Computed values

With DFT (r2SCAN), we obtain for the magnesium rhodium tin oxide MgRh2SnO6 (space group R3) an elastic constant (C15) of -2.6 GPa.

With DFT (r2SCAN), we obtain for IrF4 (space group P212121) an electrons per atom (filled shells, Ir 5d) of 6.5, a band centre from the valence band top (filled shells, Ir 5d) of -3.21 eV, an electrons per atom (filled shells, F 2p) of 5.5 and a band centre from the valence band top (filled shells, F 2p) of -4.75 eV.

Calculations on the Rh-Ir-Pt compound Rh3IrPt12 (space group P4/mmm) with DFT (r2SCAN) (remark: metallic, and in good metals electrons carry most of the heat) yield a bulk over shear modulus of 3.02, a longitudinal sound speed of 4.33 km/s, a transverse sound speed of 2.08 km/s, a mean sound speed of 2.34 km/s, a Debye temperature of 282 K and a minimum lattice thermal conductivity of 0.78 W/(m K).

Calculations on the rubidium manganese uranium selenide Rb2MnU2Se6 (space group C2/m) with r2SCAN+rVV10 yield a nearest neighbours (Mn–Se) of 2.77 Å, a nearest neighbours (U–Se) of 2.83 Å and a nearest neighbours (Rb–Se) of 3.42 Å.

With DFT (r2SCAN), we obtain for K2UAs2O9 (space group Pmmn) an energy above hull of 0.0 meV/atom, a cohesive energy of 4.92 eV/atom, a density of 4.31 g/cm³ and a formation energy with spin-orbit coupling of -2.179 eV/atom.

Calculations on CaZr2Zn3 (space group P4/mmm) with DFT (r2SCAN) yield a mean interband ε2 from 800 to 2500 nm of 30.

Calculations on C7H7ClCoN2O4 (space group C2/c) with r2SCAN+rVV10 yield an elastic constant (C11) of 44.1 GPa, an elastic constant (C12) of 16.1 GPa, an elastic constant (C13) of 12.5 GPa, an elastic constant (C22) of 36.5 GPa, an elastic constant (C23) of 27.7 GPa and an elastic constant (C33) of 93.6 GPa.

With r2SCAN+rVV10, we obtain for the strontium phosphide Sr11P10 (space group I4/mmm) a formation energy of -1.21 eV per atom.